DFT results

We ran HSE06 ΔSCF on r2SCAN geometries on a Ga atom (with a share of the trapped electrons; neighbours O at 1.86, 1.87 and 2.00 Å; nearest metal In at 2.77 Å; 1.63 Å from the defect) at an O vacancy (charge 0; the missing O was bonded to 1 In and 1 Ga; nearest metals In at 1.6 Å, Ga at 1.6 Å, In at 3.2 Å, Zn at 3.6 Å and Ga at 3.8 Å) in underdense amorphous InGaZnO$_{4}$ of density 4.75 g/cm³ (remark: not checked against measurements; a learned potential made the glass) and found that its ΔBE(Ga 2p) relative to the Ga mean in the defect-free film is -0.07 eV.

We ran r2SCAN ΔSCF on a Ga atom (with a share of the trapped electrons; neighbours O at 1.81, 1.88 and 1.89 Å; nearest metal In at 2.58 Å; 2.74 Å from the defect) at interstitial H (charge -1; as a hydroxyl; nearest metals Ga at 2.6 Å, Ga at 2.6 Å, Ga at 2.7 Å, Ga at 2.8 Å and Ga at 2.8 Å) in amorphous indium gallium oxide with an atomic In:Ga ratio of 1:5 (remark: not checked against measurements; a learned potential made the glass; metals trap two of the electrons, and in HSE06 such forms are almost never as stable as charge +1; includes a lasting rearrangement of the glass; without the cell's charged background, about 0.2 eV higher per unit of positive charge) and found that its ΔBE(Ga 2p) relative to the Ga mean in the defect-free film is -0.54 eV.

When a Ga atom (bonded to 3 O at 1.83 to 1.92 Å and 1 N at 1.91 Å; bonded to the added N; 0.5 Å into the amorphous InGaZn4O7 from the interface) at an O vacancy with added NH (charge 0; 1.2 Å into the amorphous InGaZn4O7 from the interface) in a stack of amorphous HfO$_{2}$/amorphous InGaZn$_{4}$O$_{7}$ heterostructure is calculated with HSE06 ΔSCF (remark: atoms' shifts narrowly missed their lab check; one small model of the interface), the ΔBE(Ga 2p) vs. the interior mean of defect-free amorphous InGaZn$_{4}$O$_{7}$ is -0.39 eV.

We ran r2SCAN ΔSCF on a Ga atom (neighbours O at 1.89, 1.94, 1.95 and 2.05 Å; H at 1.62 Å; nearest metal Ga at 2.73 Å; 1.62 Å from the defect) at interstitial H (charge -1; as H on metal; nearest metals Ga at 1.6 Å, Ga at 2.0 Å, Ga at 2.7 Å, Ga at 2.8 Å and Ga at 3.2 Å) in Ga$_{2}$O$_{3}$ with an amorphous structure (remark: not checked against measurements; a learned potential made the glass; usually not the lowest form at this charge; without the cell's charged background, about 0.2 eV higher per unit of positive charge) and found that its ΔBE(Ga 2p) relative to the Ga mean in the defect-free film is -0.19 eV.

When a Ga atom (with a share of the trapped electrons; neighbours O at 1.88, 1.89 and 1.94 Å; nearest metal Zn at 2.75 Å; 1.46 Å from the defect) at an O vacancy (charge 0; the missing O was bonded to 2 In, 1 Ga and 1 Zn; nearest metals Ga at 1.5 Å, In at 1.9 Å, Zn at 2.0 Å, In at 2.6 Å and Ga at 3.0 Å) in amorphous In-Ga-Zn oxide (In:Ga:Zn = 3:1:2) is calculated with LAK ΔSCF on r2SCAN geometries (remark: not checked against measurements; a learned potential made the glass), the ΔBE(Ga 2p) relative to the Ga mean in the defect-free film is -0.50 eV.

We ran HSE06 ΔSCF on r2SCAN geometries on a Ga atom (neighbours O at 1.82, 1.84 and 1.86 Å; H at 1.67 Å; nearest metal Zn at 2.96 Å; 1.67 Å from the defect) at an O vacancy holding one H (charge -1; as H on metal; the missing O was bonded to 1 In, 1 Ga and 2 Zn; nearest metals Ga at 1.9 Å, Zn at 2.0 Å, Zn at 2.3 Å, In at 2.9 Å and Zn at 3.5 Å) in a-In–Ga–Zn–O with cation ratio In:Ga:Zn = 1:3:6 (remark: not checked against measurements; a learned potential made the glass; it may ionize in a larger cell; metals trap two of the electrons, and in HSE06 such forms are almost never as stable as charge +1; without the cell's charged background, about 0.2 eV higher per unit of positive charge) and found that its ΔBE(Ga 2p) relative to the Ga mean in the defect-free film is 0.33 eV.

We ran HSE06 ΔSCF on r2SCAN geometries on a Ga atom (neighbours O at 1.82, 1.83 and 1.85 Å; H at 1.63 Å; nearest metal Ga at 3.23 Å; 1.63 Å from the defect) at an O vacancy holding one H (charge +1; as H on metal; the missing O was bonded to 3 In and 1 Ga; nearest metals Ga at 1.7 Å, In at 2.2 Å, In at 2.5 Å, Ga at 3.3 Å and In at 3.4 Å) in amorphous indium gallium oxide with an atomic In:Ga ratio of 3:1 (remark: not checked against measurements; a learned potential made the glass; without the cell's charged background, about 0.2 eV higher per unit of positive charge) and found that its ΔBE(Ga 2p) relative to the Ga mean in the defect-free film is 0.39 eV.

When a Ga atom (neighbours O at 1.82, 1.82, 1.88 and 1.89 Å; nearest metal Ga at 3.05 Å) in amorphous indium gallium oxide with an atomic In:Ga ratio of 1:2 (quenched sample no. 1, free of defects) is calculated with r2SCAN ΔSCF (remark: not checked against measurements; a learned potential made the glass), the ΔBE(Ga 2p) relative to the Ga mean in the defect-free film is 0.11 eV.

When the mean line of the regular Ga atoms inside the Al0.5Ga0.5N in a stack of pseudomorphic Al$_{0.5}$Ga$_{0.5}$N/GaN(0001) is calculated with PBEsol ΔSCF on HSE06 geometries (remark: one small model of the interface; the alloy is an ordered stand-in; includes this model's interface dipole), the ΔBE(Ga 2p) vs. the GaN interior mean is 0.19 eV.

We ran HSE06 ΔSCF on r2SCAN geometries on P incorporated on the N sublattice adjacent to a F interstitial (P$_{\mathrm{N}}$–F$_{\mathrm{i}}$) in wurtzite gallium mononitride (P6$_{3}$mc, no. 186) (charge +3, atom: Ga with 2 N at 1.83 to 1.85 Å and 1 P at 2.15 Å, 2.2 Å from the defect) (remark: such values missed their lab check, which had only other elements) and found that its ΔE$_{B}$(Ga 2p) relative to the perfect crystal is 1.77 eV.

We ran r2SCAN ΔSCF on a Ga atom (neighbours O at 1.83, 1.85, 1.86 and 1.87 Å; nearest metal Ga at 2.99 Å) in a-In–Ga–Zn–O with cation ratio In:Ga:Zn = 1:1:4 (quenched sample no. 3, free of defects) (remark: not checked against measurements; a learned potential made the glass) and found that its ΔBE(Ga 2p) relative to the Ga mean in the defect-free film is -0.04 eV.

We ran PBEsol ΔSCF on r2SCAN geometries on Ga on Si's site next to Ge on Si's site in diamond cubic Si (Fd-3m) (charge -1, atom: Ga with 3 Si at 2.38 Å and 1 Ge at 2.42 Å, part of the defect) (remark: such values missed their lab check, which had only other elements; one k-point can split like atoms by about 0.3 eV) and found that its Ga 2p XPS chemical shift vs. Ga on the Si site (q = -1) is 0.03 eV.

We ran HSE06 ΔSCF on r2SCAN geometries on a vacancy of As next to interstitial H in zinc-blende GaAs (F-43m) (charge +2, atom: Ga with 3 As at 2.39 to 2.40 Å, 2.9 Å from the defect) (remark: such values missed their lab check, which had only other elements; one k-point can split like atoms by about 0.3 eV) and found that its ΔE$_{B}$(Ga 2p) relative to the perfect crystal is 1.08 eV.

We ran r2SCAN ΔSCF on HSE06 geometries on a Ga atom (bonded to 3 O at 1.78 to 1.81 Å and 1 F at 1.95 Å; bonded to the added F; 0.5 Å into the β-Ga2O3 from the interface) at an O vacancy with added F (charge +1; 1.1 Å into the β-Ga2O3 from the interface) in a stack of amorphous Al$_{2}$O$_{3}$ film on a β-Ga$_{2}$O$_{3}$($\bar{2}$01) substrate (remark: atoms' shifts narrowly missed their lab check; one small model of the interface; the glass has partly ordered) and found that its core-level Ga 2p binding-energy shift (relative to the mean line inside the β-Ga2O3 without the defect) is 0.93 eV.

When a Ga atom (neighbours O at 1.79, 1.80, 1.85 and 1.89 Å; nearest metal Ga at 2.90 Å; 2.4 Å from the defect) at interstitial H (charge +1; as a hydroxyl; nearest metals Ga at 2.4 Å, In at 2.6 Å, In at 2.7 Å, In at 2.9 Å and In at 3.0 Å) in a-In–Ga–Zn–O with cation ratio In:Ga:Zn = 1:2:1 is calculated with r2SCAN ΔSCF (remark: not checked against measurements; a learned potential made the glass; without the cell's charged background, about 0.2 eV higher per unit of positive charge), the ΔBE(Ga 2p) relative to the Ga mean in the defect-free film is 0.07 eV.